First-principles data

Within r2SCAN meta-GGA, GePt4Sn3Sr2 (space group P-4m2) is found to have a ħω_p of 4.65 eV, a √⟨v_F²⟩ of 6.60 ×10⁵ m/s, a product of electrical resistivity ρ and carrier mean free path λ of 15.5 ×10⁻¹⁶ Ω m², a plasma frequency along the direction where it is lowest of 2.54 eV, a maximum plasma energy ħω_p of 5.40 eV and a ρλ along the most favorable axis of 11.3 ×10⁻¹⁶ Ω m².